PBE predicts that a neutral In-site vacancy in ordered In0.5Ga0.5N (P3m1) (36-atom simulation cell, with respect to the elemental phases) (remark: doubtful: it includes the strain energy of another functional's geometry) has a defect formation enthalpy ΔHf of 5.70 eV.
PBEsol predicts that a neutral Sc-site vacancy in Cu2InScO4 (P-3m1) (32-atom simulation cell, with respect to the elemental phases) has a defect formation enthalpy ΔHf of 11.10 eV.
rev-vdW-DF2 gives a neutral S vacancy (site 2 of 2) in Pt2S2SeTe (P3m1) (24-atom cell, from the pure elements) a defect formation enthalpy ΔHf of 1.89 eV.
r²SCAN gives a neutral Ti vacancy in A15 Ti3Hg (Pm-3n) (32-atom cell, Ti-rich) (remark: doubtful: it includes the strain energy of another functional's geometry) a defect formation enthalpy ΔHf of 2.57 eV.
r2SCAN+SOC predicts that a neutral W vacancy (next to 6 Ge and 4 Si) in W4Ge3Si5 (Amm2) (24-atom cell, from the pure elements) (remark: doubtful: it includes the strain energy of another functional's geometry) has a defect formation enthalpy ΔHf of 2.61 eV.
PBE predicts that a neutral Mo vacancy in TaMoCo6 (P4/mmm) (32-atom cell, from the pure elements) has a defect formation enthalpy ΔHf of 2.94 eV.
r²SCAN predicts that a neutral S interstitial in Sc2O2S (P63/mmc) (30-atom cell, from the pure elements) has a defect formation enthalpy ΔHf of 4.31 eV.
r²SCAN gives a neutral Sb-on-Sn antisite defect (site 3 of 3) in Ag10Cu2Sn3Sb (Pm) (32-atom simulation cell, with respect to the elemental phases) a defect formation enthalpy ΔHf of 0.08 eV.
PBEsol gives a neutral Hf-site vacancy in ordered Hf0.5Zr0.5O2 (I4_1/a) (24-atom simulation cell, with respect to the elemental phases) a defect formation enthalpy ΔHf of 17.10 eV.
PBEsol predicts that a neutral Pb-site vacancy (site 1 of 4) in Pb4SnS4Te (Cm) (30-atom simulation cell, with respect to the elemental phases) has a defect formation enthalpy ΔHf of 1.58 eV.
r²SCAN gives neutral H in an interstitial position in KLiTa2O6 (Pmm2) (30-atom simulation cell, with respect to the elemental phases) (remark: doubtful: it includes the strain energy of another functional's geometry) a defect formation enthalpy ΔHf of 0.93 eV.
PBE predicts that a neutral H interstitial in Zr2CSi (Pmc21) (32-atom cell, from the pure elements) (remark: doubtful: it includes the strain energy of another functional's geometry) has a defect formation enthalpy ΔHf of 0.23 eV.
PBEsol gives a neutral As-on-Ta antisite in TaNbAsP (Imm2) (36-atom cell, from the pure elements) a defect formation enthalpy ΔHf of 3.95 eV.
MACE-MPA-0 (machine-learned potential) predicts that neutral Cu in an interstitial position in Na4SnO4 (P-1) (36-atom simulation cell, with respect to the elemental phases) has a defect formation enthalpy ΔHf of 1.55 eV.
LDA gives a neutral Ti-on-Hf antisite defect in Hf2TiS6 (P-3m1) (36-atom simulation cell, with respect to the elemental phases) (remark: doubtful: it includes the strain energy of another functional's geometry) a defect formation enthalpy ΔHf of 0.82 eV.
optB86b-vdW gives a neutral S-on-Se antisite (next to 3 Nb) in NbSn2S4Se2 (P3m1) (36-atom cell, from the pure elements) (remark: doubtful: it includes the strain energy of another functional's geometry) a defect formation enthalpy ΔHf of -0.43 eV.